1. α-Ti3C2Si, +0.8% (0001) biaxial strain: PBE DOS within ~0.4 eV of EF 0.306 states/eV per atom
2. WHf2ReS5Se3 [Pm]: rev-vdW-DF2 DOS within ~0.4 eV of EF 0.411 states/eV per atom
3. manganese nickel nitride [P-4m2]: PBEsol DOS within ~0.4 eV of EF 0.929 states/eV per atom, maximum spin magnetic moment on a single atom 2.486 μB
4. ordered ZrGe0.5Si0.5S4 [Pmmm]: PBEsol DOS within ~0.4 eV of EF 0.237 states/eV per atom
5. IrNiSi2 [Pm]: PBE DOS within ~0.4 eV of EF 0.282 states/eV per atom
6. ordered Zr0.5Ti0.5V2Si6 [P2], under +0.75% shear between [100] and [010]: vdW-DF-cx DOS within ~0.4 eV of EF 0.369 states/eV per atom, energy relative to the unstrained structure 0.274 meV atom⁻¹, σ_shear 0.868 GPa
7. ordered PdSi0.25Ge0.75 [P2_1/m], at a pressure of 6 GPa: r2SCAN DOS within ~0.4 eV of EF 0.256 states/eV per atom
8. IrCS4 [P2_1/c]: r2SCAN DOS within ~0.4 eV of EF 0.121 states/eV per atom